DFT results

Formula	Symmetry	Case	Functional	Remark	Result
Ag2In5	I4/mmm	Cd_{In} (site 2 of 3), 1 out of 25	DFT (r2SCAN)	-	mean dopant–neighbour distance over the 13 closest atoms 3.199 Å; relative change in volume per atom -0.533 %
HfNb2P(010)	Cmcm	9.8 Å thin film	DFT (PBEsol)	-	electronic density of states near the Fermi level (within about 0.2 eV) 0.834 states/eV per atom
Sn3PtS4Se4	P1	-	r²SCAN+D3(BJ)	-	lattice parameter a 3.713 Å; lattice constant b 6.416 Å; cell length c 12.46 Å
CdZnO2	P2	In substituting for Cd (site 2 of 2), 1 in 6	hybrid DFT (HSE06)	-	theoretical largest eigenvalue gap in the neighborhood of the Fermi level 1.129 eV; theoretical energy separation between the highest filled and lowest empty states 0.000 eV
ScZr2Bi	Cmcm	(001) surface, 8.5 Å film	PET-OMat-S (machine-learned potential)	-	specific surface energy 1.2 J m-2
MnNi3Zn2	P-3m1	-	HSE12	-	electronic density of states near the Fermi level (within about 0.4 eV) 0.177 states/eV per atom; DOS spin polarization near EF 21.91 %; maximum site-projected spin moment 4.029 μ_B
HfNbMnCo	F-43m	neutral Mn vacancy, 32-atom cell	PBEsol+DMFT	-	largest paramagnetic-state d-shell local moment at long times 0.850 μ_B; instantaneous d-shell moment (maximum over sites) 1.851 μ_B
Sc3Au2Cu(101)	P4/mmm	12.6 Å thin film	r²SCAN+SOC	doubtful: it includes the strain energy of another functional's geometry	specific surface energy 1.6 J m-2
ScZr4Ru5(110)	P4/mmm	9.1 Å thin film	hybrid DFT (HSE06)	-	E_vac − EF 4.2 eV
V12AlSn3	Fm-3	-	OFR2	doubtful: it includes the strain energy of another functional's geometry	V3Sn–V3Al mixing energy (Pm-3n endmembers as reference) -6.065 meV atom⁻¹
Ca2BiAs(110)	P4/mmm	10.0 Å thin film	r²SCAN+SOC	doubtful	electronic density of states near the Fermi level (within about 0.2 eV) 0.711 states/eV per atom
TiCu2(100)	Cmcm	3.9 Å thin film	DFT (PBEsol)	-	specific surface energy 2.1 J m-2
AgZn2GaS4	-	thin film exposing the (100) face, film thickness ca. 11 Å, Miller indices {110} in the underlying tetragonal lattice, Se substitution at the outermost S positions	SOGGA	-	ionization potential 5.7 eV
BaO6Cl2	Fdd2	(010) surface, 10.0 Å film	DFT (PBEsol)	-	electron affinity (EA) 2.1 eV
TaWGeSi3	P4mm	-	optB88-vdW	-	electronic density of states near the Fermi level (within about 0.4 eV) 0.242 states/eV per atom
U2Ni2Sn(100)	P4/mbm	10.0 Å thin film	DFT (r2SCAN)	doubtful: the cell isn't fully relaxed	E_vac − EF 3.0 eV
MgGa6Al	P4/mmm	-	PET-MAD-S 1.6 (machine-learned potential)	-	ΔEf 0.0 eV atom⁻¹
FeNi3P2(110)	C2/c	13.5 Å thin film	HSE12s	-	E_vac − EF 4.6 eV
Sr2Hf3S8	C2/m	P_{S} (site 2 of 3), 1 out of 16	hybrid DFT (HSE06)	-	substitutional energy 2.8 eV
Sc4Ir2Si	R-3m	-	MACE-MPA-0 (machine-learned potential)	-	elastic constant C44 49.58 GPa; νH 0.369; longitudinal wave speed cL in a polycrystal 4.432 km s⁻¹; speed of sound (shear waves, polycrystal) 2.022 km s⁻¹; Debye temperature ΘD from the average sound velocity 255.0 K
Fe2AlSi	Pm-3m	-	DFT (r2SCAN)	-	lattice parameter a 5.560 Å
TiVSn(001)	I4/mmm	14.3 Å thin film	hybrid DFT (HSE06)	-	E_vac − EF 4.1 eV
Fe2ZrO5	Cmcm	V_{O} (q = 0) (next to 2 Fe and 2 Zr), supercell of 48 atoms	DD-r²SCANH	-	net spin magnetization integrated over the cell 0.000 μ_B; maximum site-projected spin moment 4.084 μ_B
ordered Mg0.5Zn0.5S(110)	Pmn21	10.1 Å thin film	HSE03	-	ionization potential 6.7 eV